{"formula": "a-HfO₂/a-SiO₂ capacitor with TiN(001) top and bottom electrodes and an extra 1.7 O atoms per nm²", "case": "O atom (bonded to 2 Hf at 2.05 to 2.14 Å and 1 Ti at 2.06 Å; 2.8 Å from the defect's centre; 2.1 Å into the amorphous HfO2 from the electrode's outer plane) at an N vacancy (in the electrode's outer plane against the amorphous HfO2) in a stack", "xc": "LAK ΔSCF on r2SCAN geometries", "remark": "atoms' shifts narrowly missed their lab check; one small model of the interface; the stack has a lower, rebuilt form", "core-level O 1s binding-energy shift (relative to the same atom without the defect) [eV]": 0.11}
{"formula": "SiHMe3 adsorbed on hydroxylated wurtzite ZnO(10-10), with 3.0 terminal OH, 3.0 bridging OH and 3.0 H2O per nm²", "case": "coverage 0.75 per nm², intact", "xc": "rev-vdW-DF2//r2SCAN+rVV10", "remark": "not checked against measurements", "adsorption energy (negative if bound) [eV]": -0.41}
{"formula": "Ag monomer on Ir(110)", "xc": "GGA-PBEsol", "distance to the nearest Ir atom (at the easiest hop's saddle) [Å]": 2.62, "height above the clean surface's outermost atom (at the easiest hop's saddle) [Å]": 1.74, "Bader charge (at the easiest hop's saddle) [e]": 0.16, "magnitude of its Hirshfeld spin moment (at the easiest hop's saddle) [μB]": 0.00}
{"formula": "α-cristobalite SiO2(101) with 4.9 single silanols per nm²", "case": "band of the Si-O stretch of OH bonded to Si (mixed with the bend of OH bonded to Si; motion of the slab's own bonds; 8 modes per cell) at the reacting site before the step O-H* + SiPh(OMe)3 → O-SiPh(OMe)2* + MeOH, 1.6 nm² cell", "xc": "GGA-PBEsol", "remark": "such values missed their lab check in r2SCAN+rVV10", "harmonic wavenumber (intensity-weighted mean) [cm-1]": 910}
{"formula": "amorphous InGaZnO₄ surface model (OH coverage = 6.9 nm⁻²)", "case": "band of the bend of OH bonded to Ga and In (one mode per cell) at the reacting site after the step O-HfCl3* + H2O → O-HfCl2(OH)* + HCl (earlier: HfCl4 binds at O-H and loses Cl as HCl), 1.2 nm² cell", "xc": "rev-vdW-DF2", "remark": "not checked against measurements; one small patch, and a learned potential made the glass; other bonds also changed, which the equation doesn't show; the product may have lower forms", "infrared intensity (per cell, field normal to the surface) [km/mol]": 0.5}
{"formula": "Si(100)-2×1 fully covered by Cl-Si-Si-Cl dimers", "case": "one impact of a neutral 50 eV Xe atom, incident along the normal, aimed at a point 0.1 Å from the highest Si atom, on a line that passes 0.75 Å from Cl 1.9 Å above the top and 0.10 Å from Si at the top, slab at 0 K, at the moment of the greatest force on the projectile", "xc": "r2SCAN meta-GGA", "remark": "not checked against measurements; one trajectory, not a mean", "potential energy (relative to the slab at rest and the projectile far away) [eV]": 11.40}
{"formula": "zinc-blende GaP", "sg": "F-43m", "case": "interstitial Ga, net spin 1 μB at charge +2 and 0 μB at charge +1, in a metastable form at charge +1", "xc": "DD-r2SCAN", "remark": "such values missed their lab check", "emission width at 0 K (electron capture at charge +2) [eV]": 0.14, "emission width at 0 K (hole capture at charge +1) [eV]": 0.15}
{"formula": "MgAl₂O₄ glass", "case": "one Kr atom", "xc": "PBE0-D3(BJ) on r2SCAN+rVV10 geometries", "remark": "not checked against measurements; a learned potential made the glass; in some cells a lower path may be missing, or the top is approximate, as no saddle converged", "barrier to permeation (highest point of the easiest path through the glass, relative to the free gas, median over 5 cells) [eV]": 5.51, "barrier to diffusion (highest point of the easiest path through the glass, relative to the lowest site, median over 5 cells) [eV]": 3.88}
{"formula": "an In dangling bond (backed by two P and one O) near the interface of HfO2 on In-terminated InP(001)", "case": "0.9 Å into the InP from interface 2, the lower cation-terminated (001) face of InP against HfO2, total charge 0, reaction: In-H → bare In + H in a nearby bond", "xc": "r2SCAN + transition-state theory with a kT/h prefactor", "remark": "one path at one site in one model; the bonds that change differ from those named; the products have a lower arrangement; not checked against measurements", "log10 of the zero-point-corrected reverse rate per second (at 125 °C)": 4.0, "log10 of the zero-point-corrected reverse rate per second (at 400 °C)": 7.9}
{"formula": "a-In–Ga–Zn–O with cation ratio In:Ga:Zn = 2:1:3", "case": "O atom (bonded to 2 In and 1 Zn; 3.36 Å from the defect) at an O vacancy (charge +2; the missing O was bonded to 2 In and 1 Zn; nearest metals Zn at 2.3 Å, In at 2.3 Å, In at 2.8 Å, In at 3.1 Å and In at 3.2 Å)", "xc": "HSE06 on r2SCAN geometries", "remark": "such values missed their lab check; a learned potential made the glass", "quadrupole coupling C_Q of ¹⁷O [MHz]": 5.97}
{"formula": "the reaction SiH3Cl* → SiH2Cl* + H* on Si-terminated tetragonal MoSi2(112) precovered with 8.1 Cl per nm²", "case": "1.24 nm² cell", "xc": "harmonic transition-state theory on rev-vdW-DF2", "remark": "this method missed its lab check on clean surfaces' barriers; the layer has a lower arrangement that the search missed; the surface itself rearranges; the layer rearranges into a higher form than its reference, and a lower one may exist; may include a further rebuilding of the surface", "log10 of the reaction probability per collision from the gas (300 °C, if the layer doesn't block it)": -15.6}
{"formula": "otherwise saturated H/Si(110) surface", "case": "reaction Ge2H5* + H* → GeH2* + GeH4(g) (elimination from an adsorbed fragment; the group's GeH3 leaves with the other site's H, and its Ge atom bonds to that site) at two bonded surface atoms (Ge-Ge2H5 and Ge-H), 1.25 nm² cell", "xc": "transition-state theory on HSE06-D3(BJ)//r2SCAN+rVV10 with a CCSD(T) cluster correction", "remark": "not checked against measurements; the saddle may be that of another motion; this method's largest rise lies between other states", "log10 of the rate constant of crossing the barrier in s⁻¹ (400 °C)": -3.0, "log10 of the rate constant of crossing the barrier in s⁻¹ (600 °C)": 1.0, "log10 of the rate constant of crossing the barrier in s⁻¹ (800 °C)": 3.6, "log10 of the rate constant of crossing the barrier in s⁻¹ (1000 °C)": 5.3}
{"formula": "a 6-layer stack of BN in Ab Ca Ab Ca Ab Bc stacking", "case": "sites lettered from the bottom, anions in capitals", "xc": "HSE06 on r2SCAN+rVV10 geometries", "remark": "not checked against measurements", "valence band maximum relative to the vacuum above (at 0.95 of the way from Γ to K) [eV]": -6.436, "share of the valence band maximum on layer 1 from the bottom [%]": 10, "share of the valence band maximum on layer 2 from the bottom [%]": 56, "share of the valence band maximum on layer 3 from the bottom [%]": 12, "share of the valence band maximum on layer 4 from the bottom [%]": 21, "share of the valence band maximum on layer 5 from the bottom [%]": 2}
{"formula": "Ga₂O₃ in the amorphous phase", "case": "Ga atom (with a share of the trapped electrons; neighbours O at 1.82, 1.92 and 1.95 Å; nearest metal Ga at 2.33 Å; 3.89 Å from the defect) at interstitial H (charge -1; as a hydroxyl; nearest metals Ga at 2.5 Å, Ga at 2.5 Å, Ga at 2.8 Å, Ga at 2.9 Å and Ga at 3.1 Å)", "xc": "HSE06 on r2SCAN geometries", "remark": "such values missed their lab check; a learned potential made the glass; metals trap two of the electrons", "quadrupole coupling C_Q of ⁷¹Ga [MHz]": -32.3, "field-gradient asymmetry η": 0.60}
{"formula": "Zn₂SnO₄ (P₄₁₂₂) doped with 1.5×10^21 cm^-3 W on Zn sites (6.25% substitution)", "case": "periodic array of neutral dopants, site beside 6 O, at the undoped r2SCAN lattice, site symmetry 2, no spin-orbit coupling", "xc": "r2SCAN meta-GGA", "remark": "the same calculation in HSE06 missed its lab check", "optical effective mass along c (undoped host with as many electrons in rigid bands) [m_e]": 0.465, "optical effective mass perpendicular to c (undoped host with as many electrons in rigid bands) [m_e]": 0.474}
{"formula": "a-In–Ga–Zn–O with cation ratio In:Ga:Zn = 3:2:1", "case": "O atom (neighbours In at 2.09 Å (which has 6 O), In at 2.12 Å (6 O), In at 2.32 Å (6 O), In at 2.33 Å (5 O)), defect-free, quenched sample 8, 1 eV broadening, energy scale calibrated to ZnO's measured peak", "xc": "LAK with a full core hole on r2SCAN geometries", "remark": "not checked against measurements; a learned potential made the glass", "peak cross-section of the O K-edge absorption (1st of 3 peaks) [Mb]": 1.04, "peak cross-section of the O K-edge absorption (2nd of 3 peaks) [Mb]": 0.73, "peak cross-section of the O K-edge absorption (3rd of 3 peaks) [Mb]": 0.33}